Compound & Symmetry & Method & Mixing enthalpy with respect to Cm GaB$_{5}$As$_{6}$ and Cm GaB$_{5}$Sb$_{6}$ [meV atom⁻¹] \\
\hline
GaB$_{5}$Sb$_{5}$As & Cm & DFT (PBE) & 18.13 \\